Computed values

[ωB97M-V//ωB97X-D3(BJ)] gaseous BCl2(dmp), name: dichloro(3-dimethylaminopropyl)borane: Cl 3p share of the orbital emptied by vertical ionization = 54 %, C 2p share of the orbital emptied by vertical ionization = 31 %, root-mean-square radius of the orbital emptied by vertical ionization = 2.0 Å
[ωB97M-V//ωB97X-D3(BJ)] gaseous CuCl(NCMe), name: (acetonitrile)chlorocopper: Cl 3p share of the orbital emptied by vertical ionization = 54 %, Cu 3d share of the orbital emptied by vertical ionization = 43 %, root-mean-square radius of the orbital emptied by vertical ionization = 1.6 Å